DFT results

K$_{2}$BaCd$_{2}$Te$_{4}$ (potassium barium cadmium telluride) [C2/m], (010) slab, 6.9 Å film | r²SCAN | electron affinity χ 2.85 eV
VPtSe3Te, I substituting for Se (site 3 of 3) in a sheet, 8.33% I | r²SCAN | density of states N(E) averaged over approximately E$_{F}$ ± 0.4 eV 0.236 states/eV per atom | spin polarization P close to the Fermi level 37.32 % | M$_{tot}$ per cell 4.877 μB | highest spin moment of any atom 1.357 μB
Zn$_{3}$Mg$_{3}$S$_{2}$Te$_{4}$ [P1], copper-on-magnesium substitution (next to 2 S and 2 Te), 1 in 9 | AM05 (remark: doubtful: it includes the strain energy of another functional's geometry) | substitutional energy 2.70 eV
Co2Pd5AuNi6 [C2] | HSE06 (remark: doubtful: it includes the strain energy of another functional's geometry) | enthalpy of mixing ΔH$_{mix}$ from the Imm2 end members CoPd$_{3}$Ni$_{3}$ and CoAu$_{3}$Ni$_{3}$ -18.35 meV/atom
intermetallic HfPdZn$_{4}$ [P4/mmm] | r²SCAN+SOC | density of states N(E) averaged over approximately E$_{F}$ ± 0.4 eV 0.435 states/eV per atom
double perovskite barium dysprosium niobate | PBEsol | density of states N(E) averaged over approximately E$_{F}$ ± 0.4 eV 0.455 states/eV per atom | spin polarization P close to the Fermi level -99.90 % | highest spin moment of any atom 4.831 μB
Ca3ZnN [Pm-3m], S substituting for N, 1 in 8 | PBEsol | density of states N(E) averaged over approximately E$_{F}$ ± 0.4 eV 0.668 states/eV per atom
C16 CuAl$_{2}$, neutral aluminum antisite on the copper site, 24-atom cell | AM05 | density of states N(E) averaged over approximately E$_{F}$ ± 0.4 eV 0.310 states/eV per atom
intermetallic Pt$_{4}$In [Imma], (001) slab, 20.8 Å film | r²SCAN+D3(BJ)-ATM+SOC | work function Φ 4.68 eV
MgGaAlS3Te [P1] | PBEsol+D3(BJ) | directional harmonic mean hole mass ⟨1/m$_{h}$*⟩⁻¹ 1.168 m0
Sc4Ag2ZnGa [R-3m], (11-20) surface, 4.7 Å film | r²SCAN | work function Φ 3.78 eV
Sc2W2C3 [C2/m], (001) surface, 5.2 Å film | HSE12 (remark: doubtful: it includes the strain energy of another functional's geometry) | surface energy 2.46 J/m²
Sr$_{2}$AgGa$_{3}$Ge$_{4}$ (strontium silver gallium germanide) [P$\bar{4}$m2] | r²SCAN+SOC | density of states N(E) averaged over approximately E$_{F}$ ± 0.4 eV 0.290 states/eV per atom
intermetallic Ti$_{3}$WNi$_{2}$ [P4/mmm], (110) slab, 6.6 Å film | r²SCAN | work function Φ 4.42 eV
MgScCrS$_{4}$ (magnesium scandium chromium sulfide) [Imma], hafnium-on-scandium substitution, 1 in 4 | TM (remark: doubtful: the moment doesn't fit the electron count, so bands are partly filled on this k-mesh) | calculated widest gap in the density of states around E$_{F}$ 1.087 eV | calculated occupied-unoccupied gap 0.000 eV
ZrTaIr2 [P4/mmm], Ru substituting for Ir, 1 in 16 | r²SCAN+rVV10 | density of states N(E) averaged over approximately E$_{F}$ ± 0.4 eV 0.657 states/eV per atom
Zr$_{4}$C$_{3}$P [R$\bar{3}$m], neutral vacant zirconium site (3-fold site), 32-atom cell, from the pure elements | HSE06 (remark: doubtful: it includes the strain energy of another functional's geometry) | formation energy E$_{f}$ 7.38 eV
InGa$_{3}$Al$_{4}$As$_{8}$ (indium gallium aluminum arsenide) [Cm], selenium-on-arsenic substitution (site 5 of 8), 1 in 24 | PBEsol (remark: doubtful) | substitutional energy 0.29 eV
Ca2Co4Ge3P [P4mm], neutral Co vacancy (next to 4 Ge), 40-atom cell, from the pure elements | GAM (remark: doubtful: it includes the strain energy of another functional's geometry) | formation energy E$_{f}$ 0.54 eV
Cd4S2TeSe [I-4] | HSE06 | calculated bandgap 1.67 eV
Ti$_{6}$N$_{2}$O [P$\bar{3}$1m], (10$\bar{1}$0) slab, 4.5 Å film | r²SCAN+D3(BJ)-ATM | density of states N(E) averaged over approximately E$_{F}$ ± 0.2 eV 0.700 states/eV per atom
SrLaCuSe3 [P21/m], (010) surface, 4.1 Å film | PBEsol | calculated bandgap 1.76 eV
intermetallic YZnIn$_{2}$ [P4/mmm], neutral vacant indium site, 32-atom cell, from the pure elements | HSE06 (remark: doubtful: it includes the strain energy of another functional's geometry) | formation energy E$_{f}$ 1.69 eV
intermetallic Ag$_{2}$Cu$_{7}$ [I4/mmm], (101) slab, 10.9 Å film | MEAM (force field) | surface energy 1.19 J/m²
TiNi$_{2}$Si$_{6}$ (titanium nickel silicide) [P$\bar{3}$m1], neutral vacant nickel site, 36-atom cell | r²SCAN | density of states N(E) averaged over approximately E$_{F}$ ± 0.4 eV 0.356 states/eV per atom
intermetallic Au$_{2}$InSn [Pmmn], (100) slab, 6.4 Å film | r²SCAN | surface energy 0.78 J/m²
NbNi$_{2}$Si$_{2}$ (niobium nickel silicide) [I4/mmm], cobalt-on-nickel substitution, 1 in 10 | PBEsol | density of states N(E) averaged over approximately E$_{F}$ ± 0.4 eV 0.596 states/eV per atom | spin polarization P close to the Fermi level -1.76 % | M$_{tot}$ per cell 0.659 μB | highest spin moment of any atom 0.288 μB
intermetallic Mg$_{3}$YCu$_{3}$ [P6$_{3}$/m], (0001) slab, 8.7 Å film | HSE06 (remark: doubtful: it includes the strain energy of another functional's geometry) | surface energy 0.99 J/m²
SbBO3, Ti substituting for Sb in a sheet, 1 in 6 | PBEsol (remark: doubtful) | electron affinity χ 2.87 eV
AgCdInS$_{3}$ (silver cadmium indium sulfide) [Cm], (010) slab, 8.1 Å film | EV93 | valence band maximum below the vacuum level 5.43 eV
Ti3RuZn2, (101) film, about 9 Å thick ({310} on the underlying cubic axes), with Zr for the outermost Ti | PBEsol | work function Φ 3.71 eV
intermetallic LaPdPb [P$\bar{6}$2m], (10$\bar{1}$0) slab, 20.1 Å film | PBEsol | work function Φ 2.96 eV